[LDA] TiTaNbN3 (Pmm2) (remark: doubtful: it includes the strain energy of another functional's geometry): formation energy = -1.9 eV atom⁻¹
[LDA] trigonal Au2PbSnS5 (#156): formation energy = -0.2 eV atom⁻¹
[GGA-PBE] hexagonal PdAgSn2Al2 (#187): formation energy = -0.1 eV atom⁻¹
[GGA-PBE] Ta2NbC3 (C2/m): formation energy = -0.7 eV atom⁻¹
[GGA-PBE] B1 SiC (remark: doubtful: it includes the strain energy of another functional's geometry): formation energy = 0.5 eV atom⁻¹; vs lab value: SiC (3C, F-43m): formation enthalpy = -66.9 kJ/mol, or -0.347 eV/atom (300 K)
[r²SCAN] orthorhombic TiP2S6 (#43) (remark: doubtful: it includes the strain energy of another functional's geometry): formation energy = -0.7 eV atom⁻¹
[GGA-PBE] monoclinic PtPd2NiSi4 (#6) (remark: doubtful: it includes the strain energy of another functional's geometry): formation energy = -0.5 eV atom⁻¹
[LAK] Cu2PbGeS4 (I-4) (remark: doubtful: it includes the strain energy of another functional's geometry): formation energy = -0.5 eV atom⁻¹